Computed values

1. KNaAu2Te2 (Amm2): r²SCAN D_calc 5.925 g/cm3, average nearest-neighbor distance ⟨dNN⟩ 2.811 angstrom, lattice parameter a 7.106 angstrom, b 6.605 angstrom, cell parameter along the c axis 8.494 angstrom, average Te-site bond length (2 nearest neighbors) 2.601 angstrom
2. LiCdIrH6 (No. 216): HSE D_calc 6.767 g/cm3, average nearest-neighbor distance ⟨dNN⟩ 1.820 angstrom, lattice parameter a 6.781 angstrom, average Li-site bond length (12 nearest neighbors) 2.398 angstrom
3. L12 TiAl3, under uniaxial strain of -0.5% in the [110] direction: r²SCAN D_calc 3.466 g/cm3, average nearest-neighbor distance ⟨dNN⟩ 2.783 angstrom, minimum first-shell distance around Ti 2.783 angstrom, maximum first-shell bond length around titanium 2.799 angstrom, ⟨ε⊥⟩ 0.102 % [experiment: unstrained TiAl3 (I4/mmm): density = 3.4 g/cm³]
4. Nb7Pt (I4/mmm): r²SCAN D_calc 10.00 g/cm3, average nearest-neighbor distance ⟨dNN⟩ 2.813 angstrom, lattice parameter a 4.621 angstrom, cell parameter along the c axis 13.15 angstrom, mean first-shell distance at the Nb site 2.987 angstrom
5. FeCuB2 (Imm2): GGA-PBEsol D_calc 6.587 g/cm3, average nearest-neighbor distance ⟨dNN⟩ 1.872 angstrom, lattice parameter a 2.859 angstrom, b 4.679 angstrom, cell parameter along the c axis 5.314 angstrom, average Cu-site bond length (6 nearest neighbors) 2.084 angstrom
6. Ti2Ru3AgAl2 (No. 119): r²SCAN D_calc 8.120 g/cm3, average nearest-neighbor distance ⟨dNN⟩ 2.630 angstrom, lattice parameter a 4.319 angstrom, cell parameter along the c axis 12.30 angstrom, average Ag-site bond length (8 nearest neighbors) 2.686 angstrom
7. TaZn2 (No. 139): r²SCAN D_calc 11.47 g/cm3, average nearest-neighbor distance ⟨dNN⟩ 2.670 angstrom, lattice parameter a 2.863 angstrom, cell parameter along the c axis 11.02 angstrom, average Zn-site bond length (12 nearest neighbors) 2.756 angstrom
8. Hf2Zr2N3 (No. 139): r²SCAN D_calc 10.18 g/cm3, average nearest-neighbor distance ⟨dNN⟩ 2.231 angstrom, lattice parameter a 4.528 angstrom, cell parameter along the c axis 9.254 angstrom, average Zr-site bond length (4 nearest neighbors) 2.289 angstrom
9. Mg3Zn2S5 (No. 119): r²SCAN D_calc 2.823 g/cm3, average nearest-neighbor distance ⟨dNN⟩ 2.389 angstrom, lattice parameter a 3.920 angstrom, cell parameter along the c axis 27.86 angstrom, average S-site bond length (4 nearest neighbors) 2.405 angstrom
10. YAsO2S (No. 156): HSE D_calc 4.870 g/cm3, average nearest-neighbor distance ⟨dNN⟩ 2.182 angstrom, lattice parameter a 3.746 angstrom, cell parameter along the c axis 6.396 angstrom, average As-site bond length (4 nearest neighbors) 2.108 angstrom
11. CaBiN (No. 59): GGA-PBEsol D_calc 6.894 g/cm3, average nearest-neighbor distance ⟨dNN⟩ 2.248 angstrom, lattice parameter a 4.706 angstrom, b 4.771 angstrom, cell parameter along the c axis 5.644 angstrom, mean first-shell distance at the Bi site 2.166 angstrom
12. cubic Ca2Si, under uniaxial strain of +1.5% in the [001] direction: r²SCAN D_calc 1.931 g/cm3, average nearest-neighbor distance ⟨dNN⟩ 3.115 angstrom, minimum first-shell distance around Ca 3.115 angstrom, maximum first-shell bond length around calcium 3.115 angstrom, ⟨ε⊥⟩ -0.202 % [experiment: unstrained Ca2Si (Pnma): density = 2.12 g/cm³ (X-ray)]